Computed values

transition-state theory on optB88-vdW//r2SCAN+rVV10 gives the reaction O-H* + Ge2H6 → O-GeH3* + GeH4 on methylated amorphous SiO2 (a model of SiOCH), with 2.8 Si-CH3 and 1.4 OH per nm² (1.45 nm² cell, gas at 10 Pa) (remark: r2SCAN+rVV10 missed its lab check on sticking probabilities; one patch of a glass that a learned potential made; the slab may have a lower form; with estimated vibrations) a log10 of the rate constant of the reaction from the adsorbed state in s⁻¹ (250 °C) of -6.7.

transition-state theory on optB88-vdW//r2SCAN+rVV10 predicts that the reaction [C2H2N3]* + HfCp(NMe2)3 → NMe2* + [C2H2N3]Hf(C5H5)(NMe2)2 (HfCp(NMe2)3 = (cyclopentadienyl)tris(dimethylamido)hafnium) at a full inhibitor layer of 1,2,4-triazole (bound by triazole + NH2* → C2H2N3* + NH3; 3.4 per nm²), less one molecule per cell, on amorphous Si3N4 with 4.3 NH2 and 4.3 NH per nm² (1.16 nm² cell, gas at 10 Pa) (remark: not checked against measurements; a lower path may exist; its edge-sharing tetrahedra may be unusually reactive; one patch of a glass that a learned potential made; the slab has a lower form; with estimated vibrations) has a log10 of the rate constant of the reaction from the adsorbed state in s⁻¹ (250 °C) of -13.1.